First-principles data

Y2Pt2Bi (space group P4/mbm), (100) surface, 7.9 Å film by PET-OMAD-S (machine-learned potential) → surface energy γ 1.21 J/m2
tetragonal Hf5Pd3 (110) surface (space group P4/mmm), thickness t = 4.6 Å by r²SCAN → DOS near E_F (about ±0.2 eV) 0.959 states/eV per atom
orthorhombic Pb4CdS5 (space group Immm) by PBEsol → mean atomic volume 24.5 Å³/atom
ordered Hf0.5Ti0.5VSe4, neutral Vac_{Se} (next to 2 Hf and 1 V) in a sheet, 36 atoms per supercell by PBEsol (remark: doubtful) → work function 5.11 eV